fluorinated α-Al2O3(0001), θ(F) = 10.2 nm⁻², ligand transfer F* + GeCl4 → Cl* + GeFCl3, which hands Cl to a top Al atom (originally bonded to 2 O and 2 F), 1.37 nm² slab cell by ωB97M-V//r²SCAN+rVV10 (remark: not checked against measurements; the starting site has a lower form) → E(most strongly bound state found) − E(separated reactants) -0.67 eV, reaction energy from the deepest bound state found to the separated products 0.94 eV
reactant complex of the gas-phase protolysis Ir(CH2CHCHCH2)Cp + HCl → Ir(CH2CHCHCH2)Cl + CpH, 2S+1 = 1 by PBE0-D3(BJ)//ωB97X-D3(BJ) (remark: not checked against measurements) → enthalpy minus the summed enthalpies of the isolated reactants, all at 298 K -35.9 kJ mol⁻¹
α-quartz silica (space group #154), aluminum-arsenic pair (AlSi–AsSi), overall spin moment 0 μB when the defect charge is 0, 1 μB when it is -1 by DD-r²SCAN (remark: one charge is never the lowest (negative U)) → mass-weighted lattice relaxation ΔQ between the 0 and -1 charge states 5.05 amu^½ Å, max. atomic displacement, 0/-1 0.59 angstrom
cubic ScAl (space group #221), isolated [100] wire in vacuum, 0.47 nm in diameter,, longitudinal transport at 300 K, one 3-atom Al2Sc unit per period by PBEsol on rescaled r²SCAN geometries (remark: not checked against measurements; the relaxation wasn't fully converged) → conductance in the ballistic limit 2.63 G₀, ballistic conductance per unit cross-sectional area 1.21 ×10¹⁵ S/m², ballistic G/A as a fraction of the bulk value 3.26, relative conductivity σ/σ_bulk (constant-τ approximation, same τ for both) 3.36, percentage of ballistic conductance carried by majority-spin electrons 62 %